[HSE] baddeleyite-type hafnium dioxide, Hf-site Co, spin magnetic moments of 2 and 3 μB in charge states +1 and 0, respectively, metastable in charge state 0 (remark: the same atoms are lower as another defect; the spin is unsure; a lower electronic state was found; the host also self-traps holes; such energies were too low in their lab check): vertical excitation energy from the VBM to the defect level, initial charge state +1 = 1.92 eV
[HISS] monoclinic IGZO (P2/m), pair made of a vacant O site and a H interstitial, ordered-cation cell, O site, neighbours 1 Ga + 3 In, d_avg = 2.15 Å, M = 0 μB (q = +3), M = 1 μB (q = +2), metastable at q = +2 (remark: one charge is never the lowest (negative U); the pair isn't bound at some charges; an unsure charge correction; such values missed their lab check): vertical defect-to-conduction-band transition energy, initial charge +2 = 1.80 eV, vertical PL energy, valence band hole captured by the defect at q = +2 = 2.24 eV
[DD-r2SCAN] β-Ga2O3 (C2/m), Tc on Ga's site, on the Ga site with 6 O neighbours at a mean 2.00 Å, net spin 1 μB at charge +3 and 2 μB at charge +2, in a metastable form at charge +3 (remark: the host also self-traps holes; such values missed their lab check): vertical excitation energy from the VBM to the defect level, initial charge state +3 = 1.66 eV
[DD-r2SCAN] silicon, Te–vacancy pair, total spin moment of 1 μB in the -1 charge state and 0 μB in the -2 charge state (remark: it has rearranged away from the named sites; such values missed their lab check): vertical defect-to-conduction-band transition energy, initial charge -2 = 0.38 eV, vertical PL energy, valence band hole captured by the defect at q = -2 = 0.76 eV
[r²SCAN] monoclinic zirconium oxide (P21/c), O-site Te, at the O site with 3 Zr neighbors (average distance 2.09 Å), spin moment 0 μB in the +8 charge state and 1 μB in the +7 charge state (remark: it has rearranged away from the named sites; one charge is never the lowest (negative U); an unsure charge correction; the host also self-traps holes; such energies were too low in their lab check): vertical excitation energy from the VBM to the defect level, initial charge state +8 = 2.96 eV
[DD-r2SCAN] beta-Si3N4 (P63/m), B on Si's site next to interstitial H, net spin 0 μB at charge 0 and 1 μB at charge -1, in a metastable form at charge -1 (remark: it has rearranged away from the named sites; one charge is never the lowest (negative U); such values missed their lab check): vertical defect-to-conduction-band transition energy, initial charge -1 = 2.87 eV, vertical PL energy, valence band hole captured by the defect at q = -1 = 4.08 eV, vertical excitation energy from the VBM to the defect level, initial charge state 0 = 6.94 eV
[HISS] alpha-quartz SiO2 (P3221), interstitial N, net spin 0 μB at charge -1 and 1 μB at charge -2, in a metastable form at charge -1 (remark: a lower electronic state was found; one charge is never the lowest (negative U); such values missed their lab check): vertical defect-to-conduction-band transition energy, initial charge -2 = 5.22 eV, vertical PL energy, valence band hole captured by the defect at q = -2 = 3.76 eV
[HSE] 4H-silicon carbide (P63mc), pair made of C-site F and a vacant Si site, on the hexagonal site of Si and the quasi-cubic site of C, magnetic moment 1 μB at charge -2 and 0 μB at charge -3, metastable configuration at charge -3 (remark: such energies were too low in their lab check): vertical defect-to-conduction-band transition energy, initial charge -3 = 0.66 eV, vertical PL energy, valence band hole captured by the defect at q = -3 = 2.48 eV
[HSE] gallium(III) nitride, Ga-site Pb, total spin moment of 0 μB in the +1 charge state and 1 μB in the 0 charge state (remark: such energies were too low in their lab check): vertical defect-to-conduction-band transition energy, initial charge 0 = 1.20 eV, vertical PL energy, valence band hole captured by the defect at q = 0 = 2.01 eV
[DD-r2SCAN] alpha-aluminium oxide, Al-site Hf, total spin moment of 0 μB in the -1 charge state and 1 μB in the -2 charge state (remark: such values missed their lab check): vertical defect-to-conduction-band transition energy, initial charge -2 = 2.59 eV, vertical PL energy, valence band hole captured by the defect at q = -2 = 7.56 eV
[DD-r2SCAN] HfZrO4 (Pc), Cu on Hf's site, net spin 4 μB at charge +1 and 3 μB at charge 0 (remark: one charge is never the lowest (negative U); the same atoms are lower as another defect; the spin is unsure; the host also self-traps holes; such values missed their lab check): vertical excitation energy from the VBM to the defect level, initial charge state +1 = 1.93 eV
[HSE] diamond (carbon), substitutional Os atom, total spin moment of 0 μB in the 0 charge state and 1 μB in the -1 charge state (remark: such energies were too low in their lab check): vertical defect-to-conduction-band transition energy, initial charge -1 = 0.56 eV, vertical PL energy, valence band hole captured by the defect at q = -1 = 4.74 eV
[r²SCAN] bixbyite indium sesquioxide (Ia-3), In-site Be, at the In site with 6 O neighbors (average distance 2.19 Å), spin moment 1 μB in the 0 charge state and 0 μB in the -1 charge state (remark: the same atoms are lower as another defect; the host also self-traps holes; such energies were too low in their lab check): vertical excitation energy from the VBM to the defect level, initial charge state 0 = 1.44 eV
[r²SCAN] gallium(III) arsenide, Ga-site Pt, total spin moment of 0 μB in the -1 charge state and 1 μB in the -2 charge state (remark: the spin is unsure; a lower electronic state was found; such energies were too low in their lab check): vertical defect-to-conduction-band transition energy, initial charge -2 = 0.19 eV, vertical PL energy, valence band hole captured by the defect at q = -2 = 0.76 eV
[HSE] zinc blende Si0.5Ge0.5, Si-site Pd, ordered alloy, total magnetic moment 1 μB for q = -1 and 0 μB for q = -2 (remark: the spin is unsure; such energies were too low in their lab check): vertical defect-to-conduction-band transition energy, initial charge -2 = 0.21 eV, vertical PL energy, valence band hole captured by the defect at q = -2 = 0.88 eV
[r²SCAN] CuAu-type In0.5Ga0.5As, As-on-In antisite defect, total spin moment of 0 μB in the +2 charge state and 1 μB in the +1 charge state (remark: such energies were too low in their lab check): vertical excitation energy from the VBM to the defect level, initial charge state +2 = 0.28 eV